DFT results

HSE predicts that a Ga-site vacancy near the interface of Al₂O₃ on GaAs(001) terminated by Ga (9.0 Å into the GaAs from interface 2, the lower cation-terminated (001) face of GaAs against Al2O3, at a site bonded to 4 As) (remark: one site in one model; a metastable level; this method missed its lab check) has a transition level above valence band of GaAs (-1/-2) of 0.39 eV, a transition level below conduction band of GaAs (-1/-2) of 0.86 eV, a transition level above valence band of amorphous Al2O3 (-1/-2) of 3.19 eV and a transition level below conduction band of amorphous Al2O3 (-1/-2) of 2.25 eV.